First-principles data

- UMoN₄ (P4/mmm): HSEsol calculated band gap 0.0 eV
- Nb6Mo (C2/m), (100) surface, 5.1 Å film: r²SCAN+SOC work function Φ 4.0 eV
- 1T-Li₂NiO₂: LAK calculated band gap 3.1 eV
- Zr₂CoGe (P2₁/m): WC density of states within about 0.2 eV of the Fermi energy 0.974 states/eV per atom
- Rb₂LiCrI₆, (101̄0)-cut slab, about 14 Å thick (on the ordered crystal's own axes): PBEsol IP 5.2 eV
- (0001) Mg₂In₇ surface (P3̄1m), 7.3 Å film: HSE06 (remark: doubtful: the k-mesh, or the interpolation on it, may be too coarse) density of states within about 0.2 eV of the Fermi energy 0.422 states/eV per atom
- zircon-type lutetium orthovanadate, silver substituting for lutetium (Ag_Lu), 1 in 6: PBEsol+SOC (remark: doubtful: the moment doesn't fit the electron count, so bands are partly filled on this k-mesh) total spin magnetic moment of the cell 1.834 μB, largest single-site spin moment (m_max) 0.490 μB, largest orbital moment magnitude on any atom 0.246 μB
- (1 1 0) Ta₂WC₃ surface (I4/mmm), 8.8 Å film: PBEsol density of states within about 0.2 eV of the Fermi energy 0.451 states/eV per atom
- Pt4NiCu4, (001) film, about 7 Å thick (on the ordered crystal's own axes): PBEsol lattice parameter a 8.014 Å, average nearest-neighbor distance 2.551 Å, geometric thickness (center to center of the outermost atoms) 5.420 Å
- Ti2RuAu (P4/mmm), (110) surface, 4.3 Å film: r²SCAN+SOC work function Φ 4.2 eV
- SiSSe (C2/m), arsenic substituting for sulfur (As_S), 6.25% As: rVV10 total spin magnetic moment of the cell 1 μB, largest single-site spin moment (m_max) 0.351 μB
- Nb₃MoN₄ (P6̄m2): LDA enthalpy of formation -1.3 eV per atom
- TaW₃S₂Se₆ (P6̄m2): HSE06+D3(BJ) enthalpy of formation -0.8 eV per atom
- ordered ZrBr₂.₅Cl₀.₅ (Amm2), neutral chlorine monovacancy (V_Cl), 32-atom cell: HSE06+D3(BJ) (remark: doubtful) calculated largest spacing between adjacent energy levels near the Fermi level 0.228 eV
- Zr₅Te₄ (I4/m): mBEEF density of states within about 0.4 eV of the Fermi energy 0.644 states/eV per atom
- (112̄0) CaIrGaAl surface (R3m), 4.3 Å film: vdW-DF-cx (remark: doubtful: it includes the strain energy of another functional's geometry) surface formation energy 1.3 J/m²